DFT results

At the r2SCAN+SOC level, TiGeSe<sub>6</sub> in No. 12 shows a r2SCAN band gap with spin-orbit coupling of 0.56 eV.